First-principles data

LiMgVO<sub>4</sub> (#63), neutral Mg self-interstitial (Mg<sub>i</sub>), 28-atom supercell, referenced to the pure elements by PBE => energy of formation 0.69 eV
Ti3Se4 (P63/m), neutral Se vacancy (6-fold site), 28-atom cell, Se-rich by PET-MAD-S 1.6 (machine-learned potential) => energy of formation 3.75 eV
NaSi<sub>2</sub> (#213), neutral Na on the Si site (Na<sub>Si</sub>), Na-rich limit, 24-atom supercell by LDA (remark: doubtful: it includes the strain energy of another functional's geometry) => energy of formation 1.05 eV
SrCaAu<sub>4</sub>O<sub>8</sub> (#82), neutral O monovacancy (V<sub>O</sub>) (site 2 of 2), 28-atom supercell, referenced to the pure elements by PBE+D3(BJ) (remark: doubtful: it includes the strain energy of another functional's geometry) => energy of formation 1.88 eV
Li<sub>2</sub>Sr<sub>2</sub>CTe (#31), neutral Te self-interstitial (Te<sub>i</sub>), 24-atom supercell, referenced to the pure elements by PBEsol => energy of formation -0.81 eV
Li<sub>2</sub>TaSbO<sub>6</sub> (#146), neutral Sb monovacancy (V<sub>Sb</sub>), 40-atom supercell, referenced to the pure elements by PBEsol (remark: doubtful) => energy of formation 13.31 eV
ordered WSe<sub>1.75</sub>Te<sub>0.25</sub> (#8), neutral W monovacancy (V<sub>W</sub>) (site 1 of 4), 24-atom supercell, referenced to the pure elements by PBE+D3(BJ) => energy of formation 4.52 eV
Ga<sub>4</sub>Al<sub>2</sub>P<sub>3</sub>As<sub>3</sub> (#156), neutral Al on the P site (Al<sub>P</sub>) (site 3 of 3), 36-atom supercell, referenced to the pure elements by r²SCAN => energy of formation 3.45 eV
NbAlN<sub>2</sub> (#164), neutral Nb on the Al site (Nb<sub>Al</sub>), biaxially strained by +2.4% in the (0001) plane (ordered-cell indices), supercell of 36 atoms, chemical potentials of the pure elements by PET-OMAD-S (machine-learned potential) => energy of formation 0.75 eV
Na4Pd3AuPb4 (C222), neutral Pd-on-Na antisite, 24-atom cell, from the pure elements by SevenNet-0 (machine-learned potential) => energy of formation 0.62 eV
ordered InP<sub>0.5</sub>As<sub>0.5</sub> (#25), neutral As on the In site (As<sub>In</sub>) (site 4 of 6), 24-atom supercell, referenced to the pure elements by PET-OMAD-S+D3(BJ) (machine-learned potential) => energy of formation 1.77 eV
NaMg<sub>4</sub>Sc (#216), neutral interstitial C atom (C<sub>i</sub>), 24-atom supercell, referenced to the pure elements by PBEsol => energy of formation 0.90 eV